DFT results

When MgCdSe2 (P-4m2) is calculated with r2SCAN meta-GGA, the volume is 27.5 Å³/atom.